{"compound": "TiTa2Sn", "space_group": "Cmcm, #63", "method": "r2SCAN meta-GGA", "nearest neighbours (Ta–Ta) [Å]": 2.80, "nearest neighbours (Ti–Sn) [Å]": 2.82}
{"compound": "Ta3Ga2", "space_group": "P4/mbm", "method": "r2SCAN meta-GGA", "nearest neighbours (Ga–Ga) [Å]": 2.44, "nearest neighbours (Ta–Ga) [Å]": 2.60}
{"compound": "CuScTe2", "space_group": "P2/m, #10", "method": "r2SCAN+rVV10", "nearest neighbours (Cu–Te) [Å]": 2.56, "nearest neighbours (Sc–Te) [Å]": 2.87}
{"compound": "TlH2I", "space_group": "Pmmn, #59", "method": "r2SCAN+rVV10", "nearest neighbours (H–H) [Å]": 0.75, "nearest neighbours (Tl–H) [Å]": 3.20, "nearest neighbours (Tl–I) [Å]": 3.27}
{"compound": "Au2ScO4", "space_group": "C2/c, #15", "method": "r2SCAN meta-GGA", "nearest neighbours (Au–O) [Å]": 2.01, "nearest neighbours (Sc–O) [Å]": 2.20}
{"compound": "Na2NpO3", "space_group": "C2/m, #12", "method": "r2SCAN+U", "nearest neighbours (Np–O) [Å]": 2.25, "nearest neighbours (Na–O) [Å]": 2.38}
{"compound": "EuReN3", "space_group": "C2/c, #15", "method": "r2SCAN meta-GGA", "nearest neighbours (Re–N) [Å]": 1.75, "nearest neighbours (Eu–N) [Å]": 2.39}
{"compound": "Pt7InBi2P2", "space_group": "I4/mmm, #139", "method": "r2SCAN meta-GGA", "nearest neighbours (Pt–P) [Å]": 2.29, "nearest neighbours (Pt–In) [Å]": 2.79, "nearest neighbours (Pt–Bi) [Å]": 2.84}
{"compound": "Nb", "space_group": "Fd-3m, #227", "method": "r2SCAN meta-GGA", "nearest neighbours (Nb–Nb) [Å]": 2.71}
{"compound": "Pd3AuGa", "space_group": "P-1, #2", "method": "r2SCAN meta-GGA", "nearest neighbours (Pd–Ga) [Å]": 2.50, "nearest neighbours (Au–Ga) [Å]": 2.68}
{"compound": "NaLaGa4S8", "space_group": "Fddd, #70", "method": "r2SCAN meta-GGA", "nearest neighbours (Ga–S) [Å]": 2.25, "nearest neighbours (La–S) [Å]": 3.03, "nearest neighbours (Na–S) [Å]": 3.06}
{"compound": "hexagonal Nb5Ge3", "method": "r2SCAN meta-GGA", "nearest neighbours (Nb–Ge) [Å]": 2.63, "nearest neighbours (Nb–Nb) [Å]": 2.65}
{"compound": "LaRhBi", "space_group": "P-62m", "method": "r2SCAN meta-GGA", "nearest neighbours (Rh–Bi) [Å]": 2.91, "nearest neighbours (La–Rh) [Å]": 3.15}
{"compound": "Ca3GaAs3", "space_group": "Pnma, #62", "method": "r2SCAN meta-GGA", "nearest neighbours (Ga–As) [Å]": 2.51, "nearest neighbours (Ca–As) [Å]": 2.90}
{"compound": "ScVSi", "space_group": "P4/nmm, #129", "method": "r2SCAN meta-GGA", "nearest neighbours (V–Si) [Å]": 2.54, "nearest neighbours (Sc–Si) [Å]": 2.75}
{"compound": "MnRhAl2", "space_group": "P4/mmm, #123", "method": "r2SCAN meta-GGA", "nearest neighbours (Mn–Al) [Å]": 2.61, "nearest neighbours (Rh–Al) [Å]": 2.61}
{"compound": "K3Ce3HgSe8", "space_group": "C2/m", "method": "r2SCAN+rVV10", "nearest neighbours (Hg–Se) [Å]": 2.58, "nearest neighbours (Ce–Se) [Å]": 2.83, "nearest neighbours (K–Se) [Å]": 3.23}
{"compound": "Li3Hg2Tl", "space_group": "P4/mmm, #123", "method": "r2SCAN meta-GGA", "nearest neighbours (Li–Hg) [Å]": 2.85, "nearest neighbours (Li–Tl) [Å]": 2.99}
{"compound": "CaVP4O12", "space_group": "C2/c, #15", "method": "r2SCAN+U", "nearest neighbours (P–O) [Å]": 1.47, "nearest neighbours (V–O) [Å]": 2.10, "nearest neighbours (Ca–O) [Å]": 2.24}
{"compound": "Ti2Fe2Co2GaAl", "space_group": "P-4m2", "method": "r2SCAN meta-GGA", "nearest neighbours (Co–Al) [Å]": 2.49, "nearest neighbours (Ti–Co) [Å]": 2.49, "nearest neighbours (Ti–Fe) [Å]": 2.49, "nearest neighbours (Fe–Ga) [Å]": 2.50}
{"compound": "La6In2NF", "space_group": "Fm-3m, #225", "method": "r2SCAN+rVV10", "nearest neighbours (La–N) [Å]": 2.48, "nearest neighbours (La–F) [Å]": 2.63, "nearest neighbours (La–In) [Å]": 3.61}
{"compound": "RhPt9In2", "space_group": "P4/mmm", "method": "r2SCAN meta-GGA", "nearest neighbours (Pt–Pt) [Å]": 2.76, "nearest neighbours (Rh–Pt) [Å]": 2.76, "nearest neighbours (Pt–In) [Å]": 2.82}
{"compound": "SrPuI4", "space_group": "C2/m, #12", "method": "r2SCAN+rVV10", "nearest neighbours (Pu–I) [Å]": 3.22, "nearest neighbours (Sr–I) [Å]": 3.27}
{"compound": "EuAsO2I", "space_group": "P21/m, #11", "method": "r2SCAN meta-GGA", "nearest neighbours (As–O) [Å]": 1.77, "nearest neighbours (Eu–O) [Å]": 2.47, "nearest neighbours (Eu–I) [Å]": 3.30}
{"compound": "MgZn2-type CaAl2", "method": "r2SCAN meta-GGA", "nearest neighbours (Al–Al) [Å]": 2.78, "nearest neighbours (Ca–Al) [Å]": 3.29}
{"compound": "Y3Cu2Al4", "space_group": "C2/m", "method": "r2SCAN meta-GGA", "nearest neighbours (Cu–Al) [Å]": 2.52, "nearest neighbours (Y–Al) [Å]": 2.95, "nearest neighbours (Y–Cu) [Å]": 3.03}
{"compound": "YCoNi", "space_group": "Imma, #74", "method": "r2SCAN meta-GGA", "nearest neighbours (Co–Co) [Å]": 2.44, "nearest neighbours (Co–Ni) [Å]": 2.55, "nearest neighbours (Y–Ni) [Å]": 2.89}
{"compound": "ScMgNi2", "space_group": "P4/mmm, #123", "method": "r2SCAN meta-GGA", "nearest neighbours (Mg–Ni) [Å]": 2.67, "nearest neighbours (Sc–Ni) [Å]": 2.68}
{"compound": "Y5Pd2Sn", "space_group": "I4/mcm, #140", "method": "r2SCAN meta-GGA", "nearest neighbours (Pd–Pd) [Å]": 2.98, "nearest neighbours (Y–Pd) [Å]": 2.99, "nearest neighbours (Y–Sn) [Å]": 3.29}
{"compound": "Ba2AuSn2", "space_group": "C2/m, #12", "method": "r2SCAN meta-GGA", "nearest neighbours (Au–Sn) [Å]": 2.82, "nearest neighbours (Ba–Au) [Å]": 3.46, "nearest neighbours (Ba–Sn) [Å]": 3.49}
{"compound": "La5Te7", "space_group": "C2/m, #12", "method": "r2SCAN+rVV10", "nearest neighbours (La–Te) [Å]": 3.14}
{"compound": "LaPdSbO6", "space_group": "P-31c, #163", "method": "r2SCAN meta-GGA", "nearest neighbours (Sb–O) [Å]": 1.99, "nearest neighbours (Pd–O) [Å]": 2.00, "nearest neighbours (La–O) [Å]": 2.44}